DFT results

rev-vdW-DF2 run on CHCHCHCHCHCHO* on Rh(111) (remark: this method missed its lab check) finished: formation energy relative to CH4(g), H2O(g) and H2(g) = 5.13 eV
r2SCAN+rVV10 run on OH-terminated amorphous HfO2 (6.7 OH/nm²), reaction O-H* + AlEt3 → O-AlEt2* + C2H6 (first ligand exchange), in-plane supercell area 1.19 nm² (remark: one patch of a glass that a learned potential made) finished: interatomic distance of the newly created Al-O bond in the reaction product = 1.82 Å
r2SCAN-D4//ωB97X-D3(BJ) run on the gas-phase dissociative electron attachment e⁻ + Se(OH)(OMe) → Se(OMe) + OH⁻ (remark: not checked against measurements) finished: thermochemical onset at 0 K = 1.17 eV
r2SCAN on r2SCAN+rVV10 geometries run on Si in place of Zr at the 180° domain wall on (100) in polar orthorhombic (Pca21) ZrO2, with the tetragonal pattern kept and the polar layers in register, charge 0, defect at (0, 0, 0) of the non-polar parent's cell, one defect per 51 Å² of wall (remark: not checked against measurements; the defect partly reverses its neighbours; the two domains differ here, though by symmetry they shouldn't; the wall slides freely from some places; the fixed cell favours places midway through a step) finished: defect–domain-wall binding energy (positive = attractive) = 0.320 eV
B2GP-PLYP-D3(BJ)//ωB97X-D3(BJ) run on the gas-phase dissociative ionization e⁻ + W(iPr)F5 → W(iPr)F4⁺ + F + 2 e⁻ (remark: not checked against measurements) finished: thermochemical onset at 0 K = 12.26 eV
rev-vdW-DF2 run on hydroxylated α-cristobalite SiO2(101) (single silanols, 4.9 OH/nm²), band of the O-H stretch of hydrogen-bonded OH bonded to Mo (one mode per cell) at the reacting site after the step O-MoCl4* + H2O → O-MoCl3(OH)* + HCl (earlier: MoCl5 binds at O-H and loses Cl as HCl), 1.6 nm² per periodic cell (remark: such values missed their lab check in r2SCAN+rVV10; the product may have lower forms) finished: ν̃_harm = 2953 cm⁻¹
LAK on r2SCAN geometries run on a-InGaZnO4 obtained at a quenching rate of 3 K ps⁻¹, Zn atom (bonded to 4 O at 1.90 to 2.12 Å), undefected host, quenched structure no. 7 (remark: such values missed their lab check; a learned potential made the glass) finished: ⁶⁷Zn quadrupole coupling constant (C_Q) = 23.5 MHz
scalar-relativistic r2SCAN run on pair of neutral F and Al atoms in vacuum, most stable electronic state found, plus sign indicates excess positive charge on the Al side finished: dipole moment μ at an interatomic distance of 0.8 Å = 0.42 D, dipole moment μ at an interatomic distance of 0.9 Å = -0.88 D, dipole moment μ at an interatomic distance of 1 Å = -0.95 D, dipole moment μ at an interatomic distance of 1.1 Å = -0.81 D, dipole moment μ at an interatomic distance of 1.2 Å = -0.58 D, dipole moment μ at an interatomic distance of 1.3 Å = -0.27 D